## isolated Ag adatom on Ru(0001)
r2SCAN+rVV10 results
remark: the program warned about an electronic state
shortest adatom–Ru bond length at the global-minimum site: 2.73 Å
height h at the preferred adsorption site, above the top atom of the clean surface: 2.22 Å
net Bader charge at the lowest-energy adsorption site: 0.04 e
magnitude of the adatom's Hirshfeld magnetic moment (spin only) at the lowest-energy site: 0.00 Bohr magnetons
hcp-hollow energy minus fcc-hollow energy: -0.004 eV